Calculated properties

| Formula | Case | Functional | Remark | Activation barrier from the separately adsorbed reactants [eV] |
|---|---|---|---|---|
| Langmuir–Hinshelwood step RhCl(CO)2* + O* → RhCl(CO)* + CO2* on the (111) surface of Rh precovered with 6.0 O per nm² | surface cell area 1.01 nm² | optB88-vdW//rev-vdW-DF2 | the same calculation in rev-vdW-DF2 missed its lab check on clean surfaces' barriers; the layer rearranges into a higher form than its reference, and a lower one may exist; the barrier may be too low, as DFT didn't follow the whole path | 1.37 |
| the reaction CH3C(O)CHCHCHCH* + O* → CH2C(O)CHCHCHCH* + OH* on Ir(211) | - | r²SCAN+rVV10//rev-vdW-DF2 | the same calculation in rev-vdW-DF2 missed its lab check; the barrier may be too low, as DFT didn't follow the whole path | 1.19 |
| reaction Al(C2H5)3* + Ti(N(CH3)2)2Cl2* → Al(C2H5)3Cl* + Ti(N(CH3)2)2Cl* on Al-terminated γ-TiAl(110) | - | rev-vdW-DF2 | this method missed its lab check; close to its periodic image, so may depend on the cell's size; further bonds break past the saddle | 0.88 |
| CH3C(O)N* + O* → CH2C(O)N* + OH* on Cu(111) | - | rev-vdW-DF2 | this method missed its lab check | 1.13 |
| Langmuir–Hinshelwood step MoOCl4* + Si* → MoOCl3* + SiCl* on the (110) surface of Mo precovered with 10.7 Si per nm² | surface cell area 1.12 nm² | r²SCAN+rVV10//rev-vdW-DF2 | the same calculation in rev-vdW-DF2 missed its lab check on clean surfaces' barriers; the surface itself rearranges; an adsorbed state may be short-lived; it may split as it lands; a ligand has nearly left the adsorbed molecule; only an estimate, as no saddle converged | 0.68 |
| the reaction H2* + I* → HI* + H* on Al/Sc-terminated Al3Sc(111) | - | r²SCAN+rVV10//rev-vdW-DF2 | the same calculation in rev-vdW-DF2 missed its lab check; a lower path, on which other bonds change too, may exist | 1.62 |
| CH3C(CH)CHC(CH)CH3* + O* → CH3C(C)CHC(CH)CH3* + OH* on Ru(10-15) | - | rev-vdW-DF2 | this method missed its lab check | 1.01 |
| AlH3I* + TaI4* → TaHI4* + AlH2I* on Al3Ta(110) (Al termination) | - | optB88-vdW//rev-vdW-DF2 | the same calculation in rev-vdW-DF2 missed its lab check | 0.87 |
| CH3OH* + Cl* → CH3O* + HCl* on Co(0001) | - | r²SCAN+rVV10//rev-vdW-DF2 | the same calculation in rev-vdW-DF2 missed its lab check | 1.34 |
| the reaction AlH(CH3)2Cl* + RhCl2* → AlH(CH3)Cl* + Rh(CH3)Cl2* on Al/Rh-terminated RhAl(110) | - | RPBE//rev-vdW-DF2 | a bond is so stretched that an adsorbate may be little more than its pieces; the barrier may be far too high, as the path may not begin at the reactant's lowest pose | 1.29 |
| H* + MoO2Br2* → HBr* + MoO2Br* on Si-terminated Mo3Si(110) | - | optB88-vdW//rev-vdW-DF2 | the same calculation in rev-vdW-DF2 missed its lab check; only an estimate, as no saddle converged | 1.60 |
| reaction TiI4* + SiH3* → TiI3* + SiH3I* on Si-terminated C49-TiSi2(021) (axes a < c < b) | - | rev-vdW-DF2 | this method missed its lab check; the surface itself rearranges; further bonds break past the saddle | 1.46 |
| reaction Co(acac)3* + H* → Co(acac)2* + Hacac* on Si-terminated CoSi2(111) | Hacac: acetylacetone (enol), acac: acetylacetonate | optB88-vdW//rev-vdW-DF2 | the same calculation in rev-vdW-DF2 missed its lab check; the path may rise further; only an estimate, as no saddle converged | 0.77 |
| the reaction Al(N(CH3)2)2* + TiF4* → Al(N(CH3)2)2F* + TiF3* on Al-terminated Al3Ti(110) | - | optB88-vdW//rev-vdW-DF2 | the same calculation in rev-vdW-DF2 missed its lab check | 0.52 |
| Ni(CH2CHCH2)2* + O* → Ni(CH2CHCH2)(CH2CHCH)* + OH* on Ni(111) | - | r²SCAN+rVV10//rev-vdW-DF2 | the same calculation in rev-vdW-DF2 missed its lab check | 0.90 |
| surface reaction RuO3(OH)_ads + H_ads → RuO3_ads + H2O_ads on Ru/Si-terminated CsCl-structure RuSi(110) | - | optB88-vdW//rev-vdW-DF2 | the same calculation in rev-vdW-DF2 missed its lab check; the saddle is only one stage's, and another may be higher; DFT didn't follow the whole path; a reactant or product has no intact minimum | 2.28 |